First-principles data

Within r2SCAN meta-GGA, Ni2Mo3N6 [P63/mcm, No. 193] is found to have an elastic shear modulus of 130 GPa and a Young's modulus of 329 GPa. PbGeF6 [R-3, No. 148] was studied in r2SCAN meta-GGA, where its elastic shear modulus equals 11 GPa and its Young's modulus equals 27 GPa. FePd2Au [I4/mmm] was studied in r2SCAN meta-GGA, where its elastic shear modulus equals 53 GPa and its Young's modulus equals 145 GPa. CaFe4V2O12 [R3m, No. 160] was studied in r2SCAN+U, where its elastic shear modulus equals 46 GPa and its Young's modulus equals 124 GPa. Within r2SCAN+U, NaMg5Ni2O8 [R-3m, No. 166] is found to have an elastic shear modulus of 93 GPa and a Young's modulus of 234 GPa. beryllia [Fm-3m, No. 225] was studied in r2SCAN meta-GGA, where its elastic shear modulus equals 159 GPa and its Young's modulus equals 397 GPa. Measurements on BeO (P63mc) find a shear modulus of 161.8 GPa (polycrystal, 298 K) and a Young's modulus of 345 GPa (sintered ceramic). Within r2SCAN+U, Mg7VO8 [R-3m, No. 166] is found to have an elastic shear modulus of 131 GPa and a Young's modulus of 312 GPa. Co7Ni2Al [P4/mmm, No. 123] was studied in r2SCAN meta-GGA, where its elastic shear modulus equals 90 GPa and its Young's modulus equals 234 GPa. Mg3MoN4 [P-1, No. 2] was studied in r2SCAN meta-GGA, where its elastic shear modulus equals 114 GPa and its Young's modulus equals 272 GPa. Within r2SCAN+U, CaCu3Tc4O12 [Im-3] is found to have an elastic shear modulus of 98 GPa and a Young's modulus of 258 GPa. Rh4Ga2P [P4/mmm] was studied in r2SCAN meta-GGA, where its elastic shear modulus equals 67 GPa and its Young's modulus equals 182 GPa. Within r2SCAN meta-GGA, Fe5GeSi4 [P212121, No. 19] is found to have an elastic shear modulus of 111 GPa and a Young's modulus of 278 GPa. Within r2SCAN meta-GGA, MoB2O6 [Cm, No. 8] is found to have an elastic shear modulus of 13 GPa and a Young's modulus of 32 GPa. ZrTiMn4 [P63mc, No. 186] was studied in DFT (PBEsol), where its elastic shear modulus equals 51 GPa and its Young's modulus equals 142 GPa. Within r2SCAN meta-GGA, Al(AsF6)F2 [P-1, No. 2] is found to have an elastic shear modulus of 18 GPa and a Young's modulus of 40 GPa. Within r2SCAN meta-GGA, Ge2TcO6 [Pbcn, No. 60] is found to have an elastic shear modulus of 120 GPa and a Young's modulus of 311 GPa.